First-principles data

With optB88-vdW//r²SCAN+rVV10, we obtain for the reaction C2H3O2* + H* → AcOH at a full inhibitor layer of acetic acid (bound by AcOH + OH* → C2H3O2* + H2O; 5.4 per nm²) on OH-terminated amorphous Al2O3 (7.2 OH nm⁻²) (1.11 nm² cell) (remark: r2SCAN+rVV10 missed its lab check on layers' densities and losses; one patch of a glass that a learned potential made; other bonds change too; the slab has a lower form) a ΔEr (gaseous product desorbed) of 1.78 eV and a product desorption energy of 0.53 eV.